r2SCAN+rVV10 run on OH-terminated amorphous SiO₂ (4.1 OH nm⁻²), reaction [C11H19O2]* + HfCp(NMe2)3 → NMe2* + [C11H19O2]Hf(C5H5)(NMe2)2* (HfCp(NMe2)3 = (cyclopentadienyl)tris(dimethylamido)hafnium) at a full inhibitor layer of 2,2,6,6-tetramethyl-3,5-heptanedione (enol) (bound by Hthd + OH* → C11H19O2* + H2O; 1.4 per nm²), less one molecule per cell,, lateral cell area: 1.45 nm² (remark: not checked against measurements; an unconfirmed saddle; one patch of a glass that a learned potential made; the slab has a lower form) finished: transition-state energy referenced to the reactants at infinite separation = 1.73 eV, activation barrier from the adsorbed state = 2.78 eV